Calculated properties

We ran r²SCAN on the (B_Ga–Mg_Ga) defect complex in wurtzite gallium(III) nitride in #186 (charge 0, C1 symmetry, atom: the defect's B, with 3 N as neighbours) and found that its maximum eigenvalue of the atom's 3×3 on-site Hessian block (all other atoms frozen) is 29.7 eV/Å², its on-site IFC (intermediate axis, other atoms fixed) is 23.5 eV/Å² and its on-site force constant along the softest direction (all other atoms fixed) is 16.1 eV/Å². When the (Si_Al–O_i) defect complex in alpha-aluminium oxide in #167 (charge +1, C1 symmetry, atom: the defect's Si, with 6 O as neighbours) is calculated with r²SCAN, the maximum eigenvalue of the atom's 3×3 on-site Hessian block (all other atoms frozen) is 56.8 eV/Å², the on-site IFC (intermediate axis, other atoms fixed) is 23.8 eV/Å² and the on-site force constant along the softest direction (all other atoms fixed) is 23.1 eV/Å². We ran r²SCAN on the point defect Al_Si in 4H-carborundum (4H polytype, charge -1, C3v symmetry, atom: the defect's Al, with 4 C as neighbours) and found that its maximum eigenvalue of the atom's 3×3 on-site Hessian block (all other atoms frozen) is 20.4 eV/Å², its on-site IFC (intermediate axis, other atoms fixed) is 20.3 eV/Å² and its on-site force constant along the softest direction (all other atoms fixed) is 20.0 eV/Å².